Calculated properties

rhombohedral Pt3S6Tl2Zn2 in R-3m by r²SCAN+rVV10 => density 8.48 g/cm3, energy relative to the most stable decomposition products 37 meV/atom, cohesion energy 4.07 eV/atom
cubic O4SrYb3 in Pm-3m by HSE06 => calculated E_g 1.04 eV
Na4NH2(NH2) in Cm by an optimally tuned hybrid => calculated E_g 3.51 eV
triclinic Ca2FeO6W in P-1 by r²SCAN+U => formation energy per atom -2.62 eV/atom
monoclinic Cl2NbSe2 in C2/m by r2SCAN => magnetization M 0.00 μB per atom
monoclinic Lu2O13U4 in C2/m by r2SCAN => magnetization M 0.00 μB per atom
cubic CsF2Rb in Fm-3m by r²SCAN+rVV10 => calculated min. direct gap 7.34 eV
tetragonal Bi2Co3Zr2 in P-4m2 by r2SCAN => formation energy per atom -0.12 eV/atom